Crystal & Space group & System & Functional & IP [eV] \\
\hline
BeHgZnTe$_3$ & Imm2, orthorhombic & (010) face, t$_{film}$ = 4.3 Å & DFT (LDA) & 5.12 \\